When AlIn3As3Sb (Pmm2, No. 25) is calculated with r2SCAN, the unit-cell parameter a is 4.335 angstrom, the cell length b is 8.622 angstrom and the lattice parameter c is 6.120 angstrom.
We ran r2SCAN on Bi substituting for Al in NiAs-type AlAs (P63/mmc) (4.17% Bi) and found that its unit-cell parameter a is 3.777 angstrom, its lattice parameter c is 5.994 angstrom, its average distance from the dopant site to its 6 nearest neighbors is 2.826 angstrom and its atomic volume change ΔΩ/Ω_0 is 2.456 %.
We ran r2SCAN on a substitutional Au impurity at the Cd site in α-cadmium diphosphide (1/8 substitution) and found that its unit-cell parameter a is 9.869 angstrom, its cell length b is 5.419 angstrom, its lattice parameter c is 5.160 angstrom, its average distance from the dopant site to its 4 nearest neighbors is 2.478 angstrom and its atomic volume change ΔΩ/Ω_0 is -1.701 %.
When Ru substituting for Ti in TiPdGe (P31m) (1 in 9) is calculated with r2SCAN, the unit-cell parameter a is 6.548 angstrom, the lattice parameter c is 3.745 angstrom, the average distance from the dopant site to its 11 nearest neighbors is 2.836 angstrom and the atomic volume change ΔΩ/Ω_0 is -0.727 %.
We ran r2SCAN on IrRuZrSc (F-43m, No. 216) and found that its unit-cell parameter a is 6.479 angstrom.
When a substitutional B impurity at the C site in AgRuSc2C (P4/mmm, No. 123) (1/6 substitution) is calculated with r2SCAN, the unit-cell parameter a is 4.591 angstrom, the lattice parameter c is 3.884 angstrom, the average distance from the dopant site to its 2 nearest neighbors is 1.966 angstrom and the atomic volume change ΔΩ/Ω_0 is 0.951 %.
We ran r2SCAN on Ti2CSb (R-3m, No. 166) and found that its unit-cell parameter a is 3.234 angstrom and its lattice parameter c is 20.13 angstrom.
We ran r2SCAN on a substitutional Cu impurity at the Si site in dicobalt silicide (Pnma, No. 62) (1/8 substitution) and found that its unit-cell parameter a is 4.848 angstrom, its cell length b is 3.723 angstrom, its lattice parameter c is 7.015 angstrom, its average distance from the dopant site to its 10 nearest neighbors is 2.424 angstrom and its atomic volume change ΔΩ/Ω_0 is 1.102 %.
We ran r2SCAN on Ga4Al6P5Sb5 (P1) and found that its unit-cell parameter a is 4.119 angstrom, its cell length b is 7.123 angstrom and its lattice parameter c is 16.95 angstrom.
When a substitutional Ga impurity at the Si site in Mo2YSi2C (P4/mmm, No. 123) (1/16 substitution) is calculated with r2SCAN, the unit-cell parameter a is 4.203 angstrom, the lattice parameter c is 5.302 angstrom, the average distance from the dopant site to its 5 nearest neighbors is 2.591 angstrom and the atomic volume change ΔΩ/Ω_0 is 0.314 %.
We ran r2SCAN on a substitutional Sb impurity at the Sn site (site 4 of 6) in ordered Sn0.5Ge0.25Si0.25 (Pm, No. 6) (1/12 substitution) and found that its unit-cell parameter a is 7.482 angstrom, its cell length b is 4.305 angstrom, its lattice parameter c is 10.51 angstrom, its average distance from the dopant site to its 4 nearest neighbors is 2.766 angstrom and its atomic volume change ΔΩ/Ω_0 is 0.813 %.
When a substitutional Au impurity at the Cu site (site 1 of 2) in Cu2PtMn (I-4m2, No. 119) (1/16 substitution) is calculated with r2SCAN, the unit-cell parameter a is 3.800 angstrom, the lattice parameter c is 7.422 angstrom, the average distance from the dopant site to its 12 nearest neighbors is 2.717 angstrom and the atomic volume change ΔΩ/Ω_0 is 1.628 %.